Simulation summary

Ca3SbI3 (Pm-3m) was studied in r2SCAN+rVV10, where its net magnetization equals 0.00 μB per atom.
Cs2SrTa2O7 (C2/c) was studied in DFT (r2SCAN), where its net magnetization equals 0.00 μB per atom.